First-principles data

Task: estimate the r²SCAN result for neutral antisite Co on the Ru sublattice (Co_Ru) (site 2 of 3) in CoRu5Sc6 (space group Immm, No. 71) (24-atom cell).
Answer: mean outward shift of the defect site's first shell of neighbours -0.006 Å and largest shift of a host atom 0.019 Å

Q: What does rev-vdW-DF2 give for BiSbSTeSe (space group Cm)?
A: The formation energy is -0.3 eV per atom.

Task: estimate the rev-vdW-DF2 result for a two-dimensional (2D) nanosheet of ReMo2WSe8 (space group Pm, No. 6) (1 layer).
Answer: calculated band gap 0.0 eV

Task: estimate the GGA-PBEsol result for famatinite-type Cu3SbSe4.
Answer: density of states within about 0.4 eV of the Fermi level 0.392 states/eV per atom

Q: What does GGA-PBEsol give for ordered In0.25Al0.75Sb (space group R3m, No. 160)?
A: The formation energy is -0.1 eV per atom.

Q: What does r²SCAN give for neutral H at an interstitial site (H_i) in Ga12Mg (space group Im-3, No. 204) (26-atom cell, Mg-rich)?
A: The formation energy is 1.0 eV.

Task: estimate the HSE06 result for a Zn2SrAs2(101) slab (space group I4/mmm, No. 139) (11.5 Å film).
Answer: calculated smallest direct gap 1.381 eV

Task: estimate the HSE06 result for a vanadium dopant on a Ti site (site 3 of 3) in Ti3HfMg2O10 (space group Cm, No. 8) (16.7% V).
Answer: calculated widest gap near the Fermi level 3.472 eV, calculated gap between filled and empty levels 3.472 eV, net spin moment of the cell 1 μB and largest spin moment on one atom 0.802 μB

Task: estimate the r²SCAN result for a L12 Co3Ta(311) slab (5.4 Å film) (remark: doubtful: it includes the strain energy of another functional's geometry).
Answer: surface energy 2.9 J/m²

Task: estimate the vdW-DF-C09 result for Zn3IrSc4 (space group P4/mmm, No. 123).
Answer: density of states within about 0.4 eV of the Fermi level 0.642 states/eV per atom

Q: What does BEEF-vdW give for GaYLa2N (space group P4/mmm, No. 123)?
A: The density of states within about 0.4 eV of the Fermi level is 0.564 states/eV per atom.

Q: What does r²SCAN give for a Cu dopant on a Ru site (Cu_Ru) in Ru2CaBa3O9 (space group P-3m1, No. 164) (16.7% Cu) (remark: doubtful: the cells may be in different spin or electronic states, so their differences needn't come from the stated change)?
A: The density of states within about 0.4 eV of the Fermi level is 0.363 states/eV per atom.